DFT results

With r2SCAN, we obtain for Mg at the Cu(111)/C-terminated 3C-SiC(1̄1̄1̄) coincidence interface (most stable site, one solute atom per 0.72 nm², matched at 13:9 surface cells, rotated by 13.9°, SiC strained by -1.4% and -1.4%) (remark: an idealized interface, with no sites tried inside the SiC) a minimum Mg-C distance from the solute of 2.26 Å, a minimum Mg-Cu distance from the solute of 2.50 Å, a minimum Mg-Si distance from the solute of 2.72 Å, a QTAIM charge of the Mg solute of 1.65 e and a Mg solute Voronoi volume of 11.7 Å^3.